First-principles data

tetragonal (P42/nmc) Hf0.5Zr0.5O2 with Sr on 6.25% of the cation sites and compensating vacancies on 3.12% of the O sites, clamped to the polar phase's (001) plane at +2% biaxial strain, in its own lowest orientation, one quasi-random Hf15Zr15Sr2O62 cell
functional: r2SCAN
remark: not checked against measurements; the tetragonal cell is distorted, and is tetragonal only on average
shortest edge of the pseudocubic cell: 5.069 Å
middle edge of the pseudocubic cell: 5.159 Å
longest edge of the pseudocubic cell: 5.396 Å